With r²SCAN, we obtain for C on O's site next to C on O's site in alpha-Al2O3 [R-3c] (charge +1, C1 symmetry, atom: the other of the defect's two C, with 1 C, 3 Al and 1 O as neighbours) a highest local vibrational mode (LVM) frequency with only this atom allowed to move of 1114 cm-1, an Einstein wavenumber along the intermediate principal axis (all other atoms fixed) of 657 cm-1 and a lowest principal Einstein frequency of the atom with the rest of the lattice held fixed of 489 cm-1.